reaction Sc(acac)3* → Sc(CH3C(O)CHC(CH2)O)(acac)2* + H* on Al/Sc-terminated Al3Sc(111) precovered with 2.5 CH3CH(CH2)CH3 per nm², 2.03 nm² cell, acac: acetylacetonate | harmonic transition-state theory on RPBE//rev-vdW-DF2 (remark: may be too fast, as any rise to the separated fragments isn't counted; the reactant is unbound in this method, so this means little) | log10 of the forward rate constant in s⁻¹ (200 °C) 3.1 | log10 of the forward rate constant in s⁻¹ (300 °C) 4.8 | log10 of the forward rate constant in s⁻¹ (400 °C) 6.1
elementary step SiCl3OCH(CH3)2* → CH3CH(CH3)O* + SiCl3* on Ti5Si3(0001) with mixed Si/Ti termination | harmonic transition-state theory on RPBE//rev-vdW-DF2 (remark: the program warned about an electronic state; only an estimate, as no saddle converged) | log10 of the forward rate constant in s⁻¹ (200 °C) 4.1 | log10 of the forward rate constant in s⁻¹ (300 °C) 5.7 | log10 of the forward rate constant in s⁻¹ (400 °C) 6.8 | log10 of the backward rate constant in s⁻¹ (300 °C, per site at unit coverages) -8.7 | log10 of the reaction probability per collision from the gas (300 °C) -5.7
reaction Si2H6* → 2 SiH3* on Si-terminated tetragonal MoSi2(112) precovered with 4.0 N(CH3)2 per nm², A = 1.24 nm² | harmonic transition-state theory on RPBE//rev-vdW-DF2 (remark: the barrier may be too high, as the path starts above the reactants' lowest state; the reactant is unbound in this method, so this means little) | log10 of the forward rate constant in s⁻¹ (200 °C) -15.9 | log10 of the forward rate constant in s⁻¹ (300 °C) -11.3 | log10 of the forward rate constant in s⁻¹ (400 °C) -8.0
ring opening of adsorbed cyclo[C(CH3)N(CH3)SiHN(CH3)] to SiHN(C(CH3)(NCH3))(CH3)* on Ni(111) | harmonic transition-state theory on r²SCAN+rVV10//rev-vdW-DF2 (remark: the same calculation in rev-vdW-DF2 missed its lab check on barriers; a lower path, on which other bonds change too, may exist) | log10 of the forward rate constant in s⁻¹ (200 °C) 10.7 | log10 of the forward rate constant in s⁻¹ (300 °C) 11.0 | log10 of the forward rate constant in s⁻¹ (400 °C) 11.3 | log10 of the backward rate constant in s⁻¹ (300 °C) 6.3
elementary step CH2CCHC(CH2)O* + * → CH2C(O)CHCCH* + H* on NiAl(100) with Al termination | harmonic transition-state theory on r²SCAN+rVV10//rev-vdW-DF2 (remark: the same calculation in rev-vdW-DF2 missed its lab check on barriers) | log10 of the forward rate constant in s⁻¹ (200 °C) 6.7 | log10 of the forward rate constant in s⁻¹ (300 °C) 7.8 | log10 of the forward rate constant in s⁻¹ (400 °C) 8.6 | log10 of the backward rate constant in s⁻¹ (300 °C, per site at unit coverages) 4.1
reaction Rh(MeCp)(chd)* → Rh(chd)* + (MeCp)* on Rh(211) precovered with 11.2 H per nm², 1.78 nm² cell, chd: 1,3-cyclohexadiene | harmonic transition-state theory on r²SCAN+rVV10//rev-vdW-DF2 (remark: the same calculation in rev-vdW-DF2 missed its lab check on clean surfaces' barriers; an adsorbate's ring lies on the surface, and has nearly left its metal; the slab's lower magnetic state isn't used; may be too fast, as any rise to the separated fragments isn't counted) | log10 of the forward rate constant in s⁻¹ (200 °C) 9.8 | log10 of the forward rate constant in s⁻¹ (300 °C) 10.4 | log10 of the forward rate constant in s⁻¹ (400 °C) 10.8
the reaction HCOOH* → HCO* + OH* on Ru(0001) precovered with 5.9 CH3 per nm², 1.02 nm² cell | harmonic transition-state theory on rev-vdW-DF2 (remark: this method missed its lab check on clean surfaces' barriers) | log10 of the forward rate constant in s⁻¹ (200 °C) 9.4 | log10 of the forward rate constant in s⁻¹ (300 °C) 9.9 | log10 of the forward rate constant in s⁻¹ (400 °C) 10.3
Rh(CH2CHCH2)(CO)2* → Rh(CH2CHCH)(CO)2* + H* on Al/Rh-terminated RhAl(110) with 2.0 preadsorbed CH2CHCH2 per nm², A = 1.01 nm² | harmonic transition-state theory on rev-vdW-DF2 (remark: this method missed its lab check on clean surfaces' barriers; may be too fast, as any rise to the separated fragments isn't counted) | log10 of the forward rate constant in s⁻¹ (200 °C) 4.3 | log10 of the forward rate constant in s⁻¹ (300 °C) 5.9 | log10 of the forward rate constant in s⁻¹ (400 °C) 7.1 | log10 of the reaction probability per collision from the gas (300 °C, if the layer doesn't block it) 0.0
reaction Ta(NH2)Cp2* → Ta(NH2)(Cp)* + (Cp)* on N-terminated ε-TaN(10-11) | harmonic transition-state theory on optB88-vdW//rev-vdW-DF2 (remark: the same calculation in rev-vdW-DF2 missed its lab check on barriers) | log10 of the forward rate constant in s⁻¹ (200 °C) 11.0 | log10 of the forward rate constant in s⁻¹ (300 °C) 11.4 | log10 of the forward rate constant in s⁻¹ (400 °C) 11.7 | log10 of the backward rate constant in s⁻¹ (300 °C, per site at unit coverages) 3.2
reaction Ni(EtCp)* → Ni(cyclo[C(CHCH3)CHCHCHCH])* + H* on Al-terminated Ni2Al3(10-11) | harmonic transition-state theory on rev-vdW-DF2 (remark: this method missed its lab check on barriers) | log10 of the forward rate constant in s⁻¹ (200 °C) 3.1 | log10 of the forward rate constant in s⁻¹ (300 °C) 4.9 | log10 of the forward rate constant in s⁻¹ (400 °C) 6.1 | log10 of the backward rate constant in s⁻¹ (300 °C, per site at unit coverages) 2.8
elementary step SiHI* + * → SiH* + I* on Mo5Si3(110) with Si termination | harmonic transition-state theory on optB88-vdW//rev-vdW-DF2 (remark: the same calculation in rev-vdW-DF2 missed its lab check on barriers) | log10 of the forward rate constant in s⁻¹ (200 °C) 9.3 | log10 of the forward rate constant in s⁻¹ (300 °C) 9.9 | log10 of the forward rate constant in s⁻¹ (400 °C) 10.2 | log10 of the backward rate constant in s⁻¹ (300 °C, per site at unit coverages) 4.7
Mo(NH2)(PF3)2* decomposition to Mo(NH)(PF3)2* + H* over Mo/N-terminated β-Mo2N(001) | harmonic transition-state theory on r²SCAN+rVV10//rev-vdW-DF2 (remark: the same calculation in rev-vdW-DF2 missed its lab check on barriers) | log10 of the forward rate constant in s⁻¹ (200 °C) 1.7 | log10 of the forward rate constant in s⁻¹ (300 °C) 3.9 | log10 of the forward rate constant in s⁻¹ (400 °C) 5.4 | log10 of the backward rate constant in s⁻¹ (300 °C, per site at unit coverages) 2.7
I loss from SiI2* to give SiI* and I* on the Si-terminated (10-12) facet of NbSi2 already carrying 15.6 Si adatoms per nm², A = 1.53 nm² | harmonic transition-state theory on optB88-vdW//rev-vdW-DF2 (remark: the same calculation in rev-vdW-DF2 missed its lab check on clean surfaces' barriers; the surface itself rearranges; the layer rearranges into a lower form than its reference; an adsorbed state may be short-lived; the layer has a lower arrangement that the search missed; the layer is metastable) | log10 of the forward rate constant in s⁻¹ (200 °C) 11.8 | log10 of the forward rate constant in s⁻¹ (300 °C) 12.0 | log10 of the forward rate constant in s⁻¹ (400 °C) 12.1 | log10 of the backward rate constant in s⁻¹ (300 °C, per site at unit coverages) 7.9
the reaction RuCl2(CO)3* → RuCl2(CO)2* + CO* on Ru/Si-terminated CsCl-type RuSi(110) precovered with 16.5 Ru per nm², 0.97 nm² cell | harmonic transition-state theory on rev-vdW-DF2 (remark: this method missed its lab check on clean surfaces' barriers; the program warned about an electronic state; an adsorbed state may be short-lived; it may split as it lands; the surface itself rearranges; may be too fast, as any rise to the separated fragments isn't counted) | log10 of the forward rate constant in s⁻¹ (200 °C) 8.7 | log10 of the forward rate constant in s⁻¹ (300 °C) 9.4 | log10 of the forward rate constant in s⁻¹ (400 °C) 9.8
reaction MoCp2Cl2* → MoCpCl2* + (Cp)* on Mo(110) precovered with 9.1 NH per nm², A = 1.75 nm² | harmonic transition-state theory on r²SCAN+rVV10//rev-vdW-DF2 (remark: the same calculation in rev-vdW-DF2 missed its lab check on clean surfaces' barriers; the layer rearranges into a higher form than its reference, and a lower one may exist; an adsorbed state may be short-lived; the layer has a lower arrangement that the search missed; only an estimate, as no saddle converged; may be too fast, as any rise to the separated fragments isn't counted) | log10 of the forward rate constant in s⁻¹ (200 °C) 7.9 | log10 of the forward rate constant in s⁻¹ (300 °C) 8.7 | log10 of the forward rate constant in s⁻¹ (400 °C) 9.2
reaction Hhfac* → hfac* + H* on Al/Cu-terminated θ-CuAl2(101), Hhfac: hexafluoroacetylacetone (enol), hfac: hexafluoroacetylacetonate | harmonic transition-state theory on r²SCAN+rVV10//rev-vdW-DF2 (remark: the same calculation in rev-vdW-DF2 missed its lab check on barriers; the surface itself rearranges) | log10 of the forward rate constant in s⁻¹ (200 °C) 3.2 | log10 of the forward rate constant in s⁻¹ (300 °C) 4.8 | log10 of the forward rate constant in s⁻¹ (400 °C) 6.0 | log10 of the backward rate constant in s⁻¹ (300 °C, per site at unit coverages) -0.7 | log10 of the reaction probability per collision from the gas (300 °C) 0.0
reaction Ir(cod)(Cp)* → Ir(Cp)* + cod* on Ir(211) precovered with 1.6 (Cp) per nm², 1.82 nm² cell, cod: 1,5-cyclooctadiene | harmonic transition-state theory on rev-vdW-DF2 (remark: this method missed its lab check on clean surfaces' barriers; an adsorbate's ring lies on the surface, and has nearly left its metal; the barrier may be far too high, as the path may not begin at the reactant's lowest pose; the path may rise further; only an estimate, as no saddle converged; may be too fast, as any rise to the separated fragments isn't counted) | log10 of the forward rate constant in s⁻¹ (200 °C) -13.8 | log10 of the forward rate constant in s⁻¹ (300 °C) -8.8 | log10 of the forward rate constant in s⁻¹ (400 °C) -5.3
the reaction Co(iPr-dad)2* → Co(CH3CH(CH3)NCHCNCH(CH3)CH3)(iPr-dad)* + H* on Co/Si-terminated CoSi(100) precovered with 2.6 CH3 per nm², 1.56 nm² cell, iPr-dad: 1,4-diisopropyl-1,4-diazabutadiene | harmonic transition-state theory on RPBE//rev-vdW-DF2 (remark: the program warned about an electronic state; may be too fast, as any rise to the separated fragments isn't counted; the reactant is unbound in this method, so this means little) | log10 of the forward rate constant in s⁻¹ (200 °C) 8.2 | log10 of the forward rate constant in s⁻¹ (300 °C) 9.1 | log10 of the forward rate constant in s⁻¹ (400 °C) 9.8
conversion of adsorbed CCHCH2CHC and adsorbed oxygen into adsorbed CCHCHCHC and adsorbed OH on Pt(111) | harmonic transition-state theory on r²SCAN+rVV10//rev-vdW-DF2 (remark: the same calculation in rev-vdW-DF2 missed its lab check on barriers; may include the slab's own magnetism) | log10 of the forward rate constant in s⁻¹ (200 °C, per site at unit coverages) -3.5 | log10 of the forward rate constant in s⁻¹ (300 °C, per site at unit coverages) -0.6 | log10 of the forward rate constant in s⁻¹ (400 °C, per site at unit coverages) 1.5 | log10 of the backward rate constant in s⁻¹ (300 °C, per site at unit coverages) 1.2
conversion of adsorbed Al(CH3)3 and adsorbed RuCl2(CO)3 into adsorbed Al(CH3)3Cl and adsorbed RuCl(CO)3 on Al/Ru-terminated RuAl(110) | harmonic transition-state theory on optB88-vdW//rev-vdW-DF2 (remark: the same calculation in rev-vdW-DF2 missed its lab check on barriers; only an estimate, as no saddle converged) | log10 of the forward rate constant in s⁻¹ (200 °C, per site at unit coverages) -26.1 | log10 of the forward rate constant in s⁻¹ (300 °C, per site at unit coverages) -19.1 | log10 of the forward rate constant in s⁻¹ (400 °C, per site at unit coverages) -14.2 | log10 of the backward rate constant in s⁻¹ (300 °C, per site at unit coverages) -19.3
HCHO* → CH2* + O* over the clean Al-terminated D023-ZrAl3(110) surface | harmonic transition-state theory on r²SCAN+rVV10//rev-vdW-DF2 (remark: the same calculation in rev-vdW-DF2 missed its lab check on barriers) | log10 of the forward rate constant in s⁻¹ (200 °C) 6.6 | log10 of the forward rate constant in s⁻¹ (300 °C) 7.6 | log10 of the forward rate constant in s⁻¹ (400 °C) 8.4 | log10 of the backward rate constant in s⁻¹ (300 °C, per site at unit coverages) -11.0 | log10 of the reaction probability per collision from the gas (300 °C) 0.0
reaction Ti(N(CH3)2)3(Cp)* → Ti(N(CH3)2)2(Cp)* + N(CH3)2* on N/Ti-terminated TiN(100) | harmonic transition-state theory on r²SCAN+rVV10//rev-vdW-DF2 (remark: the same calculation in rev-vdW-DF2 missed its lab check on barriers) | log10 of the forward rate constant in s⁻¹ (200 °C) -2.4 | log10 of the forward rate constant in s⁻¹ (300 °C) 0.2 | log10 of the forward rate constant in s⁻¹ (400 °C) 2.1
elementary step Hf(NH)Br* → HfBr* + NH* on HfN(100) with mixed Hf/N termination | harmonic transition-state theory on RPBE//rev-vdW-DF2 | log10 of the forward rate constant in s⁻¹ (200 °C) -15.5 | log10 of the forward rate constant in s⁻¹ (300 °C) -10.5 | log10 of the forward rate constant in s⁻¹ (400 °C) -6.9 | log10 of the backward rate constant in s⁻¹ (300 °C, per site at unit coverages) 8.0
the reaction Si2Cl6* → 2 SiCl3* on Si-terminated PtSi(011) (axes b < a < c) precovered with 3.8 CH3 per nm², 1.58 nm² cell | harmonic transition-state theory on optB88-vdW//rev-vdW-DF2 (remark: the same calculation in rev-vdW-DF2 missed its lab check on clean surfaces' barriers; the path may rise further; only an estimate, as no saddle converged; may be too fast, as any rise to the separated fragments isn't counted; further bonds break past the saddle) | log10 of the forward rate constant in s⁻¹ (200 °C) 6.5 | log10 of the forward rate constant in s⁻¹ (300 °C) 7.4 | log10 of the forward rate constant in s⁻¹ (400 °C) 8.1 | log10 of the reaction probability per collision from the gas (300 °C, if the layer doesn't block it) -2.9
Al(CH3)2ClI(ads) → Al(CH3)ClI(ads) + CH3(ads) on η2-phase CuAl(001), Al/Cu-terminated, Miller indices referred to axes b < c < a | harmonic transition-state theory on optB88-vdW//rev-vdW-DF2 (remark: the same calculation in rev-vdW-DF2 missed its lab check on barriers) | log10 of the forward rate constant in s⁻¹ (200 °C) 1.8 | log10 of the forward rate constant in s⁻¹ (300 °C) 3.6 | log10 of the forward rate constant in s⁻¹ (400 °C) 4.8 | log10 of the backward rate constant in s⁻¹ (300 °C, per site at unit coverages) -0.9
SiCl4* → SiCl3* + Cl* on CoSi2(111), Si-terminated, 3.6 CO nm⁻² precoverage, A = 1.12 nm² | harmonic transition-state theory on rev-vdW-DF2 (remark: this method missed its lab check on clean surfaces' barriers; may be too fast, as any rise to the separated fragments isn't counted) | log10 of the forward rate constant in s⁻¹ (200 °C) -0.5 | log10 of the forward rate constant in s⁻¹ (300 °C) 1.8 | log10 of the forward rate constant in s⁻¹ (400 °C) 3.4 | log10 of the reaction probability per collision from the gas (300 °C, if the layer doesn't block it) -10.3
splitting of surface-bound COOH into surface-bound CO2 and one hydrogen adatom on the silicon/titanium-terminated (131) face of C54 TiSi2 (a-axis shortest, c-axis longest) | harmonic transition-state theory on rev-vdW-DF2 (remark: this method missed its lab check on barriers) | log10 of the forward rate constant in s⁻¹ (200 °C) 10.0 | log10 of the forward rate constant in s⁻¹ (300 °C) 10.5 | log10 of the forward rate constant in s⁻¹ (400 °C) 10.9 | log10 of the backward rate constant in s⁻¹ (300 °C, per site at unit coverages) 4.6